{"compound": "Zr₃Si₃N₈", "space_group": "#146", "method": "PET-OMAD-S (machine-learned potential)", "bulk modulus [GPa]": 108}
{"compound": "LaRe₂SiC", "space_group": "#63", "method": "SevenNet-l3i5 (machine-learned potential)", "bulk modulus [GPa]": 201}
{"compound": "ordered AlAs₀.₂₅Sb₀.₇₅", "space_group": "#215", "method": "PBEsol", "bulk modulus [GPa]": 57}
{"compound": "ScSn₃Si₄", "space_group": "#221", "system": "on the lattice of ScSn3As4", "method": "PBE", "bulk modulus [GPa]": 50}
{"compound": "Mg₃AsH₃", "space_group": "#221", "method": "PBEsol", "bulk modulus [GPa]": 49}
{"compound": "Mo₃ZrNb₂N₆", "space_group": "#156", "method": "PET-OMat-S (machine-learned potential)", "bulk modulus [GPa]": 264}
{"compound": "CuPt-ordered InGaAs2", "space_group": "R3m", "method": "PET-MAD-S 1.6+D3(BJ) (machine-learned potential)", "bulk modulus [GPa]": 60}
{"compound": "K₂TaNbO₆", "space_group": "#225", "method": "SevenNet-0 (machine-learned potential)", "bulk modulus [GPa]": 175}
{"compound": "ordered GeS₀.₅Se₀.₅", "space_group": "#166", "method": "optB88-vdW", "bulk modulus [GPa]": 57}
{"compound": "ordered In₀.₂₅Ga₀.₇₅As", "space_group": "#115", "method": "PET-OMat-S+D3(BJ) (machine-learned potential)", "bulk modulus [GPa]": 63}
{"compound": "ZrO₂", "space_group": "#225", "experimental value": "ZrO2 (cubic, Fm-3m): bulk modulus 239 GPa (film, nanostructure, nanocrystalline, 5-10 nm grains, stabilizer-free, derived from indentation, nanoindentation)", "method": "vdW-DF-cx+U", "bulk modulus [GPa]": 252}
{"compound": "PbSnS₃", "space_group": "#160", "method": "PET-OMat-S (machine-learned potential)", "bulk modulus [GPa]": 15}
{"compound": "RuNi3Si4", "space_group": "Pm", "method": "MACE-MPA-0 (machine-learned potential)", "bulk modulus [GPa]": 170}
{"compound": "sc As", "experimental value": "As (R-3m): bulk modulus 63.1 GPa (298 K)", "method": "PBEsol", "bulk modulus [GPa]": 91}
{"compound": "Cs₂SnPbI₆", "space_group": "#83", "method": "PET-OMAD-S (machine-learned potential)", "bulk modulus [GPa]": 16}
{"compound": "Al₆P₅As", "space_group": "#156", "method": "MACE-MPA-0 (machine-learned potential)", "bulk modulus [GPa]": 94}